Simulation summary

## SnSb2Te4 (R-3m, no. 166), Mo incorporated on the Sn sublattice (MoSn), substitution level 1/4
DFT-HSE06 results
remark: doubtful: the moment doesn't fit the electron count, so bands are partly filled on this k-mesh
calculated maximum bandgap in the neighbourhood of the Fermi energy: 0.432 eV
calculated gap between the highest occupied and lowest unoccupied levels: 0.000 eV
net spin magnetic moment per cell: 3.234 Bohr magnetons
maximum local spin moment: 2.428 Bohr magnetons

## Hf4Nb2Al3C3 (C2/c, no. 15), neutral C antisite on the Al site (CAl) (site 1 of 2), 24-atom supercell, referenced to the pure elements
optB88-vdW results
remark: doubtful: it includes the strain energy of another functional's geometry
energy of formation: 2.87 eV

## Ti2NiAl (I4/mmm), (100) surface, 10.3 Å film
DFT-HSE06 results
remark: doubtful: it includes the strain energy of another functional's geometry
E_surf: 1.92 J m⁻²

## BaAg2Bi2 (Cmme, no. 67), In incorporated on the Bi sublattice (InBi) (5-fold site), substitution level 1/12
DFT-HSE06 results
energy of substitution: 0.75 eV

## MnFe14Co (Cmmm, no. 65), neutral Fe-site vacancy (VFe) (site 2 of 6), 32-atom supercell, referenced to the pure elements
MACE-MPA-0 (machine-learned potential) results
energy of formation: 2.21 eV

## InGa3S4 (R3m), Sn substituting for Ga (site 1 of 3), 1 in 12
r2SCAN+D3(BJ) results
cell length a: 3.689 Å
c lattice constant: 47.22 Å
mean dopant-site bond length (CN = 4): 2.581 Å
relative change in mean atomic volume: 2.007 %

## La3Pd2Sn4(010) surface (C2/m, no. 12), slab thickness = 4.7 Å
r2SCAN+SOC results
density of states within about 0.2 eV of the Fermi energy: 0.527 states/eV per atom

## rock-salt KBr (Fm-3m), (001) surface, 13.1 Å film
evGW0@PBEsol results
remark: doubtful
fraction of incident light absorbed by the unsupported film at 589 nm: 0.000 %
fraction of incident light absorbed by the unsupported film at 193 nm: 0.000 %

## Bi3Se3O(0001) surface (P63/m, no. 176), slab thickness = 12.1 Å
r2SCAN+rVV10 results
E_surf: 0.32 J m⁻²

## ScCu5 (F-43m, no. 216), neutral Sc-site vacancy (VSc), simulation box of 48 atoms
vdW-DF3-opt1 results
density of states within about 0.4 eV of the Fermi energy: 0.530 states/eV per atom

## L10 PtHg(110) surface, slab thickness = 16.8 Å
SG4 results
work function φ: 4.64 eV

## Mg3TiRh4 (R-3m, no. 166)
DFT-PBEsol results
density of states within about 0.2 eV of the Fermi energy: 0.411 states/eV per atom

## La2CoCuC (P4/mmm, no. 123)
DFT (LDA) results
density of states within about 0.4 eV of the Fermi energy: 0.616 states/eV per atom

## Nb3Co (Pm-3n, no. 223), neutral Nb antisite on the Co site (NbCo), simulation box of 32 atoms
MS-B86bl results
density of states within about 0.4 eV of the Fermi energy: 0.971 states/eV per atom

## In4Te3S (Fmm2, no. 42)
HISS results
calculated energy gap: 0.45 eV

## Pb2CdS3 (Immm), (001) surface, 6.1 Å film
DFT-HSE06 results
calculated min. direct gap: 0.565 eV

## In3Se4 (R-3m, no. 166)
r2SCAN+D3(BJ)-ATM+SOC results
density of states within about 0.2 eV of the Fermi energy: 0.154 states/eV per atom

## Pt3In8Ga(111) surface (Pm-3m, no. 221), slab thickness = 7.4 Å
r2SCAN+SOC results
remark: doubtful: it includes the strain energy of another functional's geometry
E_surf: 0.76 J m⁻²

## W7Mo (R-3m, no. 166)
r2SCAN+D3(BJ)+SOC results
density of states within about 0.4 eV of the Fermi energy: 0.468 states/eV per atom

## In2SnTeO8 (Cmmm, no. 65)
DFT-HSE06 results
calculated maximum bandgap in the neighbourhood of the Fermi energy: 2.445 eV
calculated gap between the highest occupied and lowest unoccupied levels: 2.445 eV

## ZrRhZnIn (F-43m, no. 216)
DFT-PBEsol results
lowest zone-center optical phonon frequency (negative if imaginary): 113.2 cm⁻¹

## B3AlNAs3 (Amm2, no. 38)
MACE-MPA-0 (machine-learned potential) results
K0: 137 GPa

## Pb7S4Se3 (Cm, no. 8), neutral Se-site vacancy (VSe) (site 2 of 3), 42-atom supercell, referenced to the pure elements
N12 results
remark: doubtful: it includes the strain energy of another functional's geometry
energy of formation: 2.10 eV

## YScRuAg(110) surface (P4mm, no. 99), slab thickness = 9.3 Å
r2SCAN+rVV10 results
remark: doubtful: it includes the strain energy of another functional's geometry
E_surf: 1.57 J m⁻²

## Y2IrIn (P4/mmm, no. 123)
r2SCAN+SOC results
mean carrier speed at the Fermi energy: 5.242 10⁵ m/s

## MgNb2Ir3(110) surface (P4/mmm, no. 123), slab thickness = 8.3 Å
DFT-PBEsol results
remark: doubtful
density of states within about 0.2 eV of the Fermi energy: 0.809 states/eV per atom

## Au3Cu, (0001)-cut slab, approximately 12 Å in thickness, {0001}-oriented in the parent hexagonal frame, silver in place of the outermost gold
DFT-PBEsol results
mean nearest-neighbour distance: 2.728 Å
geometric thickness (center to center of the outermost atoms): 9.404 Å
substituent–host NN distance in the slab: 2.794 Å

## MgBeSe2(11-20) surface (P3m1, no. 156), slab thickness = 7.8 Å
DFT-PBEsol results
calculated energy gap: 3.01 eV

## Al7P2As5 (Imm2, no. 44), neutral As-site vacancy (VAs) (site 3 of 3), simulation box of 28 atoms
DFT-r2SCAN results
net spin magnetic moment per cell: 1 Bohr magnetons
maximum local spin moment: 0.102 Bohr magnetons

## TiSnSb(010) surface (Fddd, no. 70), slab thickness = 12.1 Å
HSE12 results
calculated energy gap: 0.00 eV

## SrInP, (100)-cut slab, thickness t ≈ 7 Å (ordered-cell indices), Ca substitution at the outermost Sr sites
WC results
remark: doubtful
density of states within about 0.2 eV of the Fermi energy: 0.365 states/eV per atom

## Heusler ZrNi2Ga (Fm-3m, no. 225)
PBEsol+DMFT results
maximum long-time d-shell magnetic moment in the paramagnetic phase: 0.105 Bohr magnetons
max. instantaneous d moment: 1.015 Bohr magnetons
quasi-particle mass in units of the bare band mass: 1.280